Calculated properties

B2 MgY in Pm-3m, +1.6% uniaxial strain along [110] by GGA-PBEsol -> density 3.516 g/cm³, mean distance to the nearest neighbour 3.251 Å, shortest distance from Mg to its first shell of neighbours 3.251 Å, longest distance from Mg to its first shell of neighbours 3.275 Å, mean transverse strain -0.416 %